{"formula": "Si₃N₄", "case": "lattice Si atom given an initial recoil energy, β-Si₃N₄ type, PKA coordinated by 4 N, 182-atom supercell, 0 K, recoil direction about 3° from [112̄0] and 25° from the direction to a bonded neighbor, impact parameter 0.7 Å with the N atom 1.6 Å ahead, PKA energy 39.1 eV, single trajectory", "xc": "r2SCAN molecular dynamics", "primary knock-on atom (PKA) kinetic energy E_k at a simulation time of 3.43 fs [eV]": 30.78, "primary knock-on atom (PKA) kinetic energy E_k at a simulation time of 4.84 fs [eV]": 22.81, "primary knock-on atom (PKA) kinetic energy E_k at a simulation time of 7.18 fs [eV]": 14.62, "primary knock-on atom (PKA) kinetic energy E_k at a simulation time of 11.37 fs [eV]": 10.73, "primary knock-on atom (PKA) kinetic energy E_k at a simulation time of 16.87 fs [eV]": 7.40, "primary knock-on atom (PKA) kinetic energy E_k at a simulation time of 24.65 fs [eV]": 3.45}
{"formula": "SiGe", "sg": "F4̄3m, no. 216", "case": "lattice Ge atom given an initial recoil energy, 17.2 eV PKA bonded to 4 Si, 144-atom supercell, 0 K, recoil along [-0.08 -1 -0.75], 33° from the direction to a bonded neighbor, impact parameter 0.6 Å relative to the Ge atom 3.9 Å ahead, single trajectory", "xc": "r2SCAN molecular dynamics", "primary knock-on atom (PKA) kinetic energy E_k at a simulation time of 6.34 fs [eV]": 15.95, "primary knock-on atom (PKA) kinetic energy E_k at a simulation time of 8.07 fs [eV]": 15.16, "primary knock-on atom (PKA) kinetic energy E_k at a simulation time of 11.67 fs [eV]": 13.08, "primary knock-on atom (PKA) kinetic energy E_k at a simulation time of 17.68 fs [eV]": 9.87, "primary knock-on atom (PKA) kinetic energy E_k at a simulation time of 26.45 fs [eV]": 7.76, "primary knock-on atom (PKA) kinetic energy E_k at a simulation time of 39.77 fs [eV]": 5.05}